Calculations on wurtzite Al0.75Sc0.25N with Mg on 12.5% of the cation sites and compensating vacancies on 4.17% of the N sites (stress-free, one quasi-random Al30Sc12Mg6N46 cell, uniform polarization reversal through the layered hexagonal structure) with HSE06 on r2SCAN+rVV10 geometries (remark: not checked against measurements) yield a ferroelectric switching barrier of 63.9 meV per formula unit.
Calculations on orthorhombic Pca2₁ ZrO2 ((001) film at -3% biaxial strain, uniform polarization reversal with the polar and spacer layers swapping roles) with HSE06 on r2SCAN+rVV10 geometries (remark: not checked against measurements) yield a ferroelectric switching barrier of 43.8 meV per formula unit.
Calculations on HfO2:Ce (Pca2₁, Ce on 6.25% of cation sites) ((001) film at -1% biaxial strain, one quasi-random Hf30Ce2O64 cell, uniform polarization reversal through the tetragonal structure) with r2SCAN+rVV10 (remark: not checked against measurements) yield a ferroelectric switching barrier of 74.4 meV per formula unit, a ΔE between final and initial polarization states, E_final − E_initial, with dopants kept on their original sites of 3.3 meV per formula unit and a spontaneous polarisation along c, taken as half the switched charge of 54.6 μC/cm2.
With HSE06 on r2SCAN+rVV10 geometries, we obtain for wurtzite AlN containing 25 at.% scandium relative to total cations ((0001) film at -2% biaxial strain, one quasi-random Al36Sc12N48 cell, uniform polarization reversal through the layered hexagonal structure) (remark: not checked against measurements) a ferroelectric switching barrier of 434.1 meV per formula unit.
Calculations on Hf0.5Zr0.5O2:Ti (Pca2₁, Ti on 3.12% of cation sites) (stress-free, one quasi-random Zr16Hf15TiO64 cell, uniform polarization reversal with the polar and spacer layers swapping roles) with PBEsol (remark: not checked against measurements; another path to the same state is lower) yield a ferroelectric switching barrier of 88.5 meV per formula unit.
With LDA, we obtain for Ca-doped polar orthorhombic ZrO2 (Pca2₁) with Ca on 3.12% of cation sites and charge-compensating vacancies on 1.56% of O sites ((111) film at +3% biaxial strain, one quasi-random Zr31CaO63 cell, uniform polarization reversal with the polar and spacer layers swapping roles) (remark: not checked against measurements) a ferroelectric switching barrier of 16.8 meV per formula unit, a ΔE between final and initial polarization states, E_final − E_initial, with dopants kept on their original sites of 11.2 meV per formula unit and a spontaneous polarisation along c, taken as half the switched charge of 42.2 μC/cm2.
With r2SCAN+rVV10, we obtain for polar orthorhombic (space group No. 29) HfO2 with Si on 6.25% of cation sites and uncompensated V_O on 1.56% of the O sublattice (stress-free, one quasi-random Hf30Si2O63 cell, uniform polarization reversal with the polar and spacer layers swapping roles) (remark: not checked against measurements; another path to the same state is lower) a ferroelectric switching barrier of 63.1 meV per formula unit.
Calculations on Zn0.67Mg0.33O (wurtzite, [V_O] = 2.08% of O sites, uncompensated) (stress-free, one quasi-random Zn32Mg16O47 cell, uniform polarization reversal through the layered hexagonal structure) with r2SCAN+rVV10 (remark: not checked against measurements) yield a ferroelectric switching barrier of 53.2 meV per formula unit, a ΔE between final and initial polarization states, E_final − E_initial, with dopants kept on their original sites of 0.3 meV per formula unit and a spontaneous polarisation along c, taken as half the switched charge of 83.1 μC/cm2.